DFT results

compound & space group & system & theory & remark & surface energy [J/m2] \\
\hline
W$_2$VSi$_6$ & C222 & (001)-oriented surface, 12.9 Å film & HSE06 hybrid DFT & doubtful: it includes the strain energy of another functional's geometry & 2.4 \\
Al$_3$AgY$_4$ & P4/mmm & (110)-oriented surface, 5.0 Å film & DFT (PBEsol) & - & 1.2 \\
HgAg$_2$GeS$_3$Se & Cm & (010)-oriented surface, 11.9 Å film & PET-OMat-S (machine-learned potential) & - & 0.2 \\
GaSrP & Pnma & (001)-oriented surface, 8.7 Å film & HSE06 hybrid DFT & doubtful: it includes the strain energy of another functional's geometry & 0.7 \\
ordered Hg$_{0.5}$Zn$_{0.5}$S & Pna2$_1$ & (010)-oriented surface, 15.9 Å film & LDA+U & doubtful: it includes the strain energy of another functional's geometry & 0.4 \\
Co$_5$Cr & Amm2 & (010)-oriented surface, 7.4 Å film & MACE-MPA-0 (machine-learned potential) & - & 2.7 \\
SnGe2Te6 & C2/c & (110) surface, 8.7 Å film & vdW-DF & doubtful: it includes the strain energy of another functional's geometry & 0.2 \\
Pd$_2$Mg$_4$Ca & P4$_2$/mnm & (001)-oriented surface, 8.8 Å film & DFT (PBEsol) & - & 1.0 \\
Mn$_3$Cr$_2$V$_4$ & P$\bar{3}$m1 & (0001)-oriented surface, 14.9 Å film & WC & doubtful: it includes the strain energy of another functional's geometry & 4.0 \\
AgAt & F$\bar{4}$3m & (110)-oriented surface, 14.1 Å film & WC & doubtful: it includes the strain energy of another functional's geometry & 0.0 \\
BiO$_2$ & C2/c & (001)-oriented surface, 11.9 Å film & r²SCAN+D3(BJ) & - & 1.5 \\
Ag$_2$S$_3$ & Fdd2 & (100)-oriented surface, 15.0 Å film & DFT-LDA & doubtful: it includes the strain energy of another functional's geometry & 0.6 \\
double perovskite RhLa$_2$MgO$_6$ & - & (010)-oriented surface, 8.4 Å film & PET-OMat-S (machine-learned potential) & - & 1.2 \\
Ni$_5$Ir$_4$ & I4/mmm & (110)-oriented surface, 22.0 Å film & vdW-DF2 & doubtful: it includes the strain energy of another functional's geometry & 2.1 \\
RuMnLaP$_2$ & I$\bar{4}$m2 & (100)-oriented surface, 8.0 Å film & MACE-MPA-0 (machine-learned potential) & - & 1.4 \\
ZrLa$_2$CaO$_6$ & R$\bar{3}$ & (11$\bar{2}$0)-oriented surface, 6.0 Å film & HSE06 hybrid DFT & - & 0.8 \\